First-principles data

Calculations on rhombohedral NaTiNBr (R3m, no. 160) ((0001) in-plane biaxial strain of +3%) with optB86b-vdW yield an average volume per atom of 17 A^3/atom.
Calculations on trigonal HfMo3N4 (P-3m1, no. 164) with PBEsol yield a formation energy of -0.8 eV/atom.